Computed values

crystal	method	remark	result
single Mo adatom on the Cu(100) surface alloy with 25 at.% Ta in the outermost layer	RPBE	not checked against measurements; the adatom is metastable, as it's lower once it enters or rearranges the surface; it may sink or react before it hops; the adatom is partly embedded, or the surface buckles under it; the added element's arrangement is assumed	minimum activation energy for surface diffusion by hopping 1.178 eV; exchange-mechanism migration barrier of the adatom at the surface 0.181 eV
single Co adatom on the Mo(110) surface alloy with 25 at.% Sn in the outermost layer	RPBE	not checked against measurements; the added element's arrangement is assumed	minimum activation energy for surface diffusion by hopping 0.974 eV
Rh adatom on Rh(111)	GGA-PBEsol	the same calculation in r2SCAN+rVV10 missed its lab check on barriers; functionals disagree on its spin	minimum activation energy for surface diffusion by hopping 0.144 eV
single Ru adatom on Ta(110) covered by one pseudomorphic W layer	GGA-PBEsol	not checked against measurements; the added element's arrangement is assumed	minimum activation energy for surface diffusion by hopping 0.851 eV
single Cu adatom on 1.5% biaxially tensile-strained Ir(111)	RPBE	not checked against measurements	minimum activation energy for surface diffusion by hopping 0.138 eV
single S adatom on uncoated TiN(100)	rev-vdW-DF2	the same calculation in r2SCAN+rVV10 missed its lab check on barriers; the saddle is unconfirmed; the program warned about an electronic state	minimum activation energy for surface diffusion by hopping 0.227 eV
single Ir adatom on 1.5% biaxially tensile-strained W(110)	GGA-PBEsol	not checked against measurements	minimum activation energy for surface diffusion by hopping 0.892 eV
C monomer on monolayer WSe2	rev-vdW-DF2	the same calculation in r2SCAN+rVV10 missed its lab check on barriers; the adatom is metastable, as it's lower once it enters or rearranges the surface; it may sink or react before it hops	minimum activation energy for surface diffusion by hopping 2.603 eV
a single Ru adatom on Ru(0001) with Ir in a quarter of its top layer	GGA-PBEsol	not checked against measurements; functionals disagree on its spin; the added element's arrangement is assumed	minimum activation energy for surface diffusion by hopping 0.617 eV
a single Ir adatom on Co(0001) under 1.5% of biaxial tension	r2SCAN+rVV10	not checked against measurements	minimum activation energy for surface diffusion by hopping 0.064 eV
Ir adatom on Al(111)	r2SCAN+rVV10	this method missed its lab check on barriers; the adatom is metastable, as it's lower once it enters or rearranges the surface	minimum activation energy for surface diffusion by hopping 0.188 eV; exchange-mechanism migration barrier of the adatom at the surface 0.259 eV
Pt adatom on Pt(111)	r2SCAN+rVV10	this method missed its lab check on barriers; the program warned about an electronic state	minimum activation energy for surface diffusion by hopping 0.375 eV
adsorbed Fe monomer on fully H-capped Si(111) (one H per topmost Si)	rev-vdW-DF2	the same calculation in r2SCAN+rVV10 missed its lab check on barriers; the adatom is metastable, as it's lower once it enters or rearranges the surface; it lies within the top layers, so is no ordinary adatom	minimum activation energy for surface diffusion by hopping 0.854 eV